crystal	space group	system	theory	E(ε) − E(0) [meV per atom]	shear stress [GPa]
scandium indium aluminum nitride (Sc2InAlN4)	C2/m	+4.5% shear strain between [100] and [010]	PET-OMat-S+D3(BJ) (machine-learned potential)	6.561	4.321